First-principles data

| Compound | Space group | Theory | V/N [Å3/atom] |
|---|---|---|---|
| Cd6SeS3Te2 | C2, no. 5 | Stillinger-Weber (force field) | 28.1 |
| ZrTeSe4 | C2/m, no. 12 | HSE06+D3(BJ) | 24.9 |